First-principles data

compound; space group; case; method; result
monoclinic Ba6Ag3Au; #11; -; r2SCAN meta-GGA; states at Fermi level with spin-orbit coupling 0.69 per eV per atom
tetragonal NiIrO4; #109; -; r2SCAN meta-GGA; "states at Fermi level with spin-orbit coupling 0.34 per eV per atom; cohesive energy with spin-orbit coupling 4.70 eV/atom"
Bi4SnS7; P-3m1; (0001) surface, ending in S over Bi, S and Bi, from the bulk band edges; HSE06 hybrid DFT; ionization potential 6.3 eV
Nb12WO33; C2; (001) surface, ending in half a plane of O over O and Nb, from the bulk band edges; HSE06 hybrid DFT; ionization potential 8.6 eV
Ti0.119Sn0.881O2; #136; random mixed crystal; r2SCAN meta-GGA; volume 12 Å³ per atom
triclinic La2Te5O13; #2; -; r2SCAN+rVV10; "exfoliation energy 38.9 meV/Å²; exfoliation energy 60 meV/atom; layer ionisation energy 5.95 eV"
orthorhombic KBePO4 (potassium beryllium phosphate); #33; C_O defect, site 4a at 0.01 0.59 0.01; r2SCAN with HSE06 band edges; "transition level above valence band (+2/+1) 1.61 eV; transition level below conduction band (+2/+1) 5.59 eV; transition level above valence band (+1/0) 3.99 eV; transition level below conduction band (+1/0) 3.22 eV; transition level above valence band (0/-1) 4.27 eV; transition level below conduction band (0/-1) 2.93 eV"
tetragonal ordered Mg0.75Cd0.25Te; #115; Cd_Te defect, site 2g at 0 0.5 0.63; r2SCAN+rVV10 with HSE06 band edges; "transition level above valence band (+2/+1) 1.26 eV; transition level below conduction band (+2/+1) 1.51 eV; transition level above valence band (+1/0) 1.38 eV; transition level below conduction band (+1/0) 1.39 eV; transition level above valence band (0/-1) 2.28 eV; transition level below conduction band (0/-1) 0.49 eV"